dissociation of adsorbed CH2NH into adsorbed CH2N and H on Ir(111) by RPBE//rev-vdW-DF2 (remark: not checked against measurements) → reaction energy (each species adsorbed separately) 0.05 eV
reaction AlH(Cp)* → AlH* + (Cp)* on Al-terminated Al3Ta(110) by rev-vdW-DF2 (remark: this method puts whole depositions too far uphill) → reaction energy (each species adsorbed separately) 0.56 eV
the reaction cyclo[C(CH(CH3)2)CHCHC(CH2)CHCH]* → cyclo[C(C(CH3)2)CHCHC(CH2)CHCH]* + H* on Ru(0001) by r2SCAN+rVV10//rev-vdW-DF2 (remark: not checked against measurements) → reaction energy (each species adsorbed separately) -0.37 eV
amorphous SiO2 with 4.1 Si-CH3 per nm², etch step (*O)3Si(CH3) + HF(g) → (*O)3SiF + CH4(g) (HF replacing CH3), at a site where one Si atom starts bonded to O at 1.62, O at 1.64, O at 1.67, C at 1.85 Å, 1.45 nm² cell by rev-vdW-DF2//r2SCAN+rVV10 (remark: not checked against measurements; may include the release of crowding strain; one patch of a glass that a learned potential made; one site of one small amorphous model) → reaction energy (from the separated reactants to the separated products) -1.58 eV, reaction energy (from the separated reactants to the adsorbed products, before desorption) -1.78 eV, desorption energy of the gaseous product 0.20 eV
*CHNH → *HCN + *H on NbSi2(10-12) (Si-terminated) by RPBE//rev-vdW-DF2 (remark: not checked against measurements) → reaction energy (each species adsorbed separately) -0.16 eV
the reaction Al(N(CH3)2)Cl2* → AlCl2* + N(CH3)2* on Al-terminated RuAl(100) by rev-vdW-DF2 (remark: this method puts whole depositions too far uphill) → reaction energy (each species adsorbed separately) 1.17 eV
reaction SiF3CH3* → CH3* + SiF3* on Ni-terminated δ-Ni2Si(100) (axes b < a < c) by rev-vdW-DF2 (remark: not checked against measurements) → reaction energy (each species adsorbed separately) -0.20 eV
step Al(CH3)3(ad) + [Ni(tmeda)Cl2](ad) → Al(CH3)3Cl(ad) + [Ni(tmeda)Cl](ad) at the Al/Ni-terminated (110) face of NiAl, tmeda: tetramethylethylenediamine by RPBE//rev-vdW-DF2 (remark: this method puts whole depositions too far uphill) → reaction energy (each species adsorbed separately) -0.67 eV
the reaction CHC* → C2* + H* on Al/Co-terminated CoAl(110) by RPBE//rev-vdW-DF2 (remark: not checked against measurements; the program warned about an electronic state) → reaction energy (each species adsorbed separately) 0.35 eV
the reaction C2H5* + O* → CH3CH* + OH* on Pt(111) by optB88-vdW//rev-vdW-DF2 (remark: not checked against measurements) → reaction energy (each species adsorbed separately) 0.09 eV
dissociation of CH2NH* into CHNH* and H* on N-terminated ε-TaN(10-11) by rev-vdW-DF2 (remark: not checked against measurements) → reaction energy (each species adsorbed separately) -0.63 eV
reaction Ir(cod)* → Ir(cyclo[CH2CH2CHCHCH2CHCHCH])* + H* on Al/Ir-terminated IrAl(110), cod: 1,5-cyclooctadiene by optB88-vdW//rev-vdW-DF2 (remark: this method puts whole depositions too far uphill) → reaction energy (each species adsorbed separately) 0.21 eV
otherwise bare Ge(001)-(2×1), reaction PH2* → PH* + H* (decomposition of an adsorbed fragment; the group's H moves to a surface Ge atom that is two bonds from its site, and its P atom bonds to a surface Ge atom that is two bonds from its site) at the two atoms of one dimer (Ge-PH2 and Ge-H), 2.56 nm² cell by RPBE//r2SCAN+rVV10 (remark: not checked against measurements; a bare dimer is flat rather than buckled in some state) → reaction energy 0.78 eV, reaction energy (to the product, at the best site found) 0.18 eV
a-HfO2 (6.7 OH/nm²), reaction O-H* + HfCl4 → O-HfCl3* + HCl at a full inhibitor layer of acetic acid (bound by AcOH + OH* → C2H3O2* + H2O; 6.7 per nm²), less one molecule per cell,, 1.19 nm² cell by rev-vdW-DF2//r2SCAN+rVV10 (remark: not checked against measurements; one patch of a glass that a learned potential made) → reaction energy (from the separated reactants to the separated products) -0.77 eV
clean InAs(110), reaction Ga (adatom) + In (top layer) → Ga (top layer) + In (adatom) (an adatom's exchange into the top layer), 1.57 nm² cell by rev-vdW-DF2//r2SCAN+rVV10 (remark: not checked against measurements) → reaction energy -0.32 eV
reaction MoO(acac)2* → MoO(acac)* + acac* on Mo(110), acac: acetylacetonate by optB88-vdW//rev-vdW-DF2 (remark: this method puts whole depositions too far uphill) → reaction energy (each species adsorbed separately) -0.86 eV
porous organosilicate glass (SiCOH) with two methyl groups to three Si (modelled as Si27C18O45H54), reaction Si-CH3 + H2O → Si-OH + CH4 of one molecule with one Si-CH3 bond, at one 1.84 Å bond picked for a low product, with the attacked Si bonded to 3 O and 1 C, and the leaving C to 3 H and 1 Si at angles of 110°, 111° and 111° to the bond by PBE0-D3(BJ) on r2SCAN+rVV10 geometries (remark: the same calculation in r2SCAN+rVV10 missed its lab check on reaction energies; the glass is a bond-switching model) → reaction energy (from the free gas and the empty glass, with the by-product removed to the gas, negative if favourable) -1.17 eV
reaction CH3NH2(a) → CH2NH2(a) + H(a) on IrSi(011), Si termination, b < a < c axis convention by optB88-vdW//rev-vdW-DF2 (remark: not checked against measurements) → reaction energy (each species adsorbed separately) 0.51 eV
amorphous Si2N2O with 1.7 NH2, 3.4 OH and 3.4 NH per nm², reaction O-H* + Ru(tmm)(CO)3 → O-Ru(CO)3(tmm·H)* (Ru(tmm)(CO)3 = tricarbonyl(trimethylenemethane)ruthenium), 1.18 nm² cell by HSE06-D3(BJ)//r2SCAN+rVV10 (remark: not checked against measurements; its edge-sharing tetrahedra may be unusually reactive; one patch of a glass that a learned potential made; the slab has a lower form) → reaction energy (from the separated reactants to the adsorbed products) -0.52 eV
formation of CHCC* and H* from adsorbed CH2CC on (010)-oriented ScSi with Sc/Si surface termination (Miller indices for c < a < b) by rev-vdW-DF2 (remark: not checked against measurements; the program warned about an electronic state) → reaction energy (each species adsorbed separately) 0.20 eV
the reaction Ti(N(CH3)2)(Cp)* → Ti(Cp)* + N(CH3)2* on Al-terminated γ-TiAl(110) by RPBE//rev-vdW-DF2 (remark: this method puts whole depositions too far uphill; may include the slab's own magnetism) → reaction energy (each species adsorbed separately) -0.04 eV
reaction Sc(CH3CH(CH2)CH3)Cl2* → Sc(CH3C(CH2)CH3)Cl2* + H* on Al/Sc-terminated Al3Sc(111) by optB88-vdW//rev-vdW-DF2 (remark: this method puts whole depositions too far uphill) → reaction energy (each species adsorbed separately) -0.11 eV
B atom transfer from adsorbed BBB to the Al-terminated θ-CuAl2(001) surface, leaving B2* by r2SCAN+rVV10//rev-vdW-DF2 (remark: not checked against measurements) → reaction energy (each species adsorbed separately) 0.29 eV
the reaction NH2* → NH* + H* on Si-terminated TiSi(210) (axes b < c < a) by optB88-vdW//rev-vdW-DF2 (remark: not checked against measurements) → reaction energy (each species adsorbed separately) -0.46 eV